DFT results

- La12Fe6Ga (space group Im-3): r2SCAN formation energy 0.1 eV per atom
- SrRh(BO3)2 (space group R-3): r2SCAN formation energy -2.2 eV per atom
- TlNiCl3 (space group P63/mmc): r²SCAN+U formation energy -1.1 eV per atom
- InSbO4 (space group I41md): r2SCAN formation energy -1.7 eV per atom
- SrIrAl2 (space group R3m): r2SCAN formation energy -0.7 eV per atom
- Sc3Au2In (space group P-3m1): r2SCAN formation energy -0.8 eV per atom
- Zr3Ni2 (space group P4/mbm): r2SCAN formation energy -0.3 eV per atom
- RbAg3Zn4F12 (space group Im-3): r2SCAN formation energy -2.2 eV per atom
- Tl3GeF7 (space group Cm): r²SCAN+rVV10 formation energy -2.3 eV per atom
- Fe2RhAl3 (space group P4/mmm): r2SCAN formation energy -0.5 eV per atom
- Mn2Co3Si (space group Cmmm): r2SCAN formation energy -0.3 eV per atom
- C8H20N2O2S (space group C2/c): r²SCAN+rVV10 formation energy -0.3 eV per atom